Ta$_{3}$CN$_{2}$ (Cm, no. 8), Ta-site Ti (6-fold site), 1/18 substitution
functional: PBE
density of states within about 0.4 eV of the Fermi level: 0.262 states/eV per atom

In$_{2}$GaP$_{2}$Bi (P3m1, no. 156), (0001) biaxial strain ε$_{∥}$ = -1%, ordered-cell indexing
functional: LDA (VWN)
density of states within about 0.4 eV of the Fermi level: 0.078 states/eV per atom

Si$_{2}$CGe (P3m1, no. 156)
functional: SCAN
density of states within about 0.4 eV of the Fermi level: 0.133 states/eV per atom

InAlPSb (R3m, no. 160), neutral vacant Sb site, 28-atom simulation cell
functional: AM05
density of states within about 0.4 eV of the Fermi level: 0.334 states/eV per atom

tungsten mononitride (WN) (P6$_{3}$mc, no. 186), N-site P, 1/18 substitution
functional: PBEsol
density of states within about 0.4 eV of the Fermi level: 0.543 states/eV per atom

tantalum chromium nitride (TaCrN$_{2}$) (P3m1, no. 156)
functional: r2SCAN
density of states within about 0.4 eV of the Fermi level: 0.416 states/eV per atom
spin polarisation near the Fermi level: 3.50 %
largest spin moment on one atom: 2.212 μB

Li-In compound Li$_{3}$In (I4/mmm, no. 139), neutral vacant Li site (site 2 of 2), 32-atom simulation cell
functional: PBE
density of states within about 0.4 eV of the Fermi level: 0.406 states/eV per atom

Nb$_{4}$C$_{3}$N (Pm$\bar{3}$m, no. 221)
functional: PBEsol
density of states within about 0.4 eV of the Fermi level: 0.395 states/eV per atom

MgCu4Sn (F-43m), neutral Mg-on-Sn antisite, 24-atom cell
functional: revTPSS
density of states within about 0.4 eV of the Fermi level: 0.332 states/eV per atom

tetragonal Pt$_{3}$Al (P4/mbm, no. 127)
functional: revPBE
density of states within about 0.4 eV of the Fermi level: 0.543 states/eV per atom

vanadium bismuth antimonide (V$_{6}$BiSb$_{3}$) (R3m, no. 160)
functional: optB86b-vdW
density of states within about 0.4 eV of the Fermi level: 0.865 states/eV per atom

Y-Co-Ni compound YCo$_{3}$Ni$_{2}$ (Cmmm, no. 65)
functional: PBEsol
density of states within about 0.4 eV of the Fermi level: 1.315 states/eV per atom
spin polarisation near the Fermi level: -66.36 %
largest spin moment on one atom: 1.557 μB

Sr-Mg-Ti compound SrMg$_{4}$Ti (P$\bar{6}$m2, no. 187), neutral vacant Sr site, 36-atom simulation cell
functional: LDA
remark: doubtful
density of states within about 0.4 eV of the Fermi level: 0.943 states/eV per atom
net spin moment of the cell: 5.041 μB

Ru-Cu-Al compound RuCu$_{2}$Al$_{6}$ (P$\bar{3}$m1, no. 164)
functional: PBEsol
density of states within about 0.4 eV of the Fermi level: 0.382 states/eV per atom

Ti-Nb-Co compound TiNbCo$_{4}$ (F$\bar{4}$3m, no. 216), Nb-site Mo, 1/4 substitution
functional: PBEsol
density of states within about 0.4 eV of the Fermi level: 1.486 states/eV per atom
spin polarisation near the Fermi level: -4.61 %
largest spin moment on one atom: 0.212 μB

TaSiC$_{2}$ (P6$_{3}$mc, no. 186)
functional: LAK
density of states within about 0.4 eV of the Fermi level: 0.300 states/eV per atom